Calculated properties

Zn₄As₇P (space group P1)
functional: DFT-HSE06
remark: doubtful: it includes the strain energy of another functional's geometry
energy of mixing from ZnP2 and ZnAs2 in the Pna21 structure: 8.127 meV/atom

titanium iron oxide TiFeO₄ (space group I-4m2), Co dopant on a Fe site, sublattice concentration 1/5
functional: DFT-PBEsol
substitution energy: 0.87 eV

A15 triniobium aluminide, Mg dopant on an Al site, sublattice concentration 1/16
functional: vdW-DF3-opt1
density of states within about 0.4 eV of the Fermi level: 1.246 states/eV per atom

V3AlC2 (space group P63/mmc), N substituting for C, 1 in 16
functional: SOGGA
substitution energy: -1.32 eV

SnGeBi₄Se₈ (space group Cm), 2D slab, layer count 1
functional: HSEsol
calculated band gap: 0.19 eV

HgZn₂Se₂Te (space group P3m1)
functional: Stillinger-Weber (force field)
remark: without LO-TO splitting
highest zone-center phonon frequency: 313 cm⁻¹

LaYO₃ (lanthanum yttrium oxide) (space group R-3), (10-11) surface plane, 9.8 Å thick film
functional: DFT-r2SCAN
calculated band gap: 3.36 eV

La-Pt-Ni-In compound La₃Pt₂NiIn₃ (space group P31m)
functional: rev-vdW-DF2
density of states within about 0.4 eV of the Fermi level: 0.682 states/eV per atom

Bi₅SbSe₂Te₇ (space group P1), P dopant on a Se site (next to 6 Bi), sublattice concentration 1/4
functional: r2SCAN+D3(BJ)
substitution energy: 1.75 eV

niobium vanadium nitride Nb₃V₂N₅ (space group Cm)
functional: rev-vdW-DF2
remark: doubtful: it includes the strain energy of another functional's geometry
formation energy: -1.32 eV per atom

In3Au6Bi2Sb (space group Cm)
functional: SevenNet-l3i5 (machine-learned potential)
volume: 24.7 Å³ per atom

W-Mo-Co compound W₂Mo₂Co (space group Cm), (010) surface plane, 4.7 Å thick film
functional: DFT-r2SCAN
mean distance to the nearest neighbour: 2.489 Å
distance between the film's outermost nuclei: 3.139 Å
shortest distance between two atoms: 2.414 Å